DFT results

At the r²SCAN+rVV10 level, orthorhombic Sr2GeSe2S2 in Ama2, no. 40 (at 600 K) shows a median free path of the heat carriers of 11 nm, a median phonon group velocity (heat-carrying modes) of 2.1 km/s and a κ-weighted median phonon relaxation time of 4.8 ps.
At the r²SCAN+U level, NiCoGeO4 in Imma (at 300 K) shows a median free path of the heat carriers of 140 nm, a median phonon group velocity (heat-carrying modes) of 3.7 km/s and a κ-weighted median phonon relaxation time of 30 ps.
According to r²SCAN+rVV10, tetragonal cesium tetrachloroplatinate(II) in P4/mmm, no. 123 (at 300 K) has a median free path of the heat carriers of 16 nm, a median phonon group velocity (heat-carrying modes) of 1.3 km/s and a κ-weighted median phonon relaxation time of 12 ps.
According to r²SCAN+rVV10, rhombohedral bismuth magnesium telluride Bi2MgTe4 in R-3m, no. 166 (at 300 K) has a median free path of the heat carriers of 17 nm, a median phonon group velocity (heat-carrying modes) of 1.3 km/s and a κ-weighted median phonon relaxation time of 14 ps.
According to r2SCAN meta-GGA, monoclinic cesium lutetium tungsten oxide CsLuW2O8 in P2/c, no. 13 (at 300 K) has a median free path of the heat carriers of 8.0 nm, a median phonon group velocity (heat-carrying modes) of 1.8 km/s and a κ-weighted median phonon relaxation time of 5.3 ps.
According to r2SCAN meta-GGA, monoclinic Sr2ZnAsN in P2_1/m, no. 11 (at 300 K) has a median free path of the heat carriers of 25 nm, a median phonon group velocity (heat-carrying modes) of 2.3 km/s and a κ-weighted median phonon relaxation time of 10 ps.
At the r²SCAN+U level, orthorhombic francium nickel aluminum fluoride FrNiAlF6 in Imma, no. 74 (at 300 K) shows a median free path of the heat carriers of 3.4 nm, a median phonon group velocity (heat-carrying modes) of 1.9 km/s and a κ-weighted median phonon relaxation time of 1.8 ps.
At the r²SCAN+rVV10 level, rhombohedral potassium platinum selenide KPt2Se3 in R-3m, no. 166 (at 600 K) shows a median free path of the heat carriers of 29 nm, a median phonon group velocity (heat-carrying modes) of 1.7 km/s and a κ-weighted median phonon relaxation time of 16 ps.